* the third transition state in the aqueous cleavage of the Ge-Ge bond of GeH(GeH3)F-GeH3 (a cluster model of germanium) by F⁻, 3 further explicit waters, etchant at 1 mol/L, associative path; at this point: H transfer: ωB97M-V/SMD//B3LYP-D4 IAO partial charge of the central Ge 1.11 e, partial charge on the leaving germanium from intrinsic atomic orbital analysis -0.23 e
* gamma-InSe [#160], Zn_i defect: G0W0@r2SCAN + r2SCAN+rVV10 relaxation energies (remark: a lower state may be missing; a charge may not be stable; not converged with the cell's size; not checked against measurements) (2+/+) double donor level above the valence band 1.01 eV, (+/0) donor level above the valence band 1.26 eV
* a-InGaZnO (In:Ga:Zn = 3:1:2), In atom (bonded to 5 O; to 6 O without the defect; 2.42 Å from the defect) at an O vacancy holding two H (charge 0; as two H on metals; the missing O was bonded to 2 In and 1 Ga; nearest metals Ga at 1.8 Å, In at 2.1 Å, In at 2.4 Å, Ga at 3.4 Å and Zn at 3.5 Å): r²SCAN (remark: such values missed their lab check, which had only other elements; a learned potential made the glass) C_Q (e²qQ/h) of ¹¹⁵In -193 MHz, quadrupolar asymmetry parameter η_Q 0.14
* ML MoSe2/ML In2S3 vdW heterostructure (In2S3 in the polar α-In2Se3 phase), 2×2 on √3×√3 cells, rotated by 30°, the polar layer strained to fit, the polar layer's dipole away from MoSe2, which lies on its sixfold side: r2SCAN+rVV10 (remark: not checked against measurements; rough, as the gap is nearly or fully closed) E_V − E_vac for MoSe2 (E_vac taken beneath the polar layer) -4.082 eV, conduction band offset of MoSe2 relative to the polar layer 1.442 eV, conduction band minimum of MoSe2 relative to the vacuum level below the polar layer -2.496 eV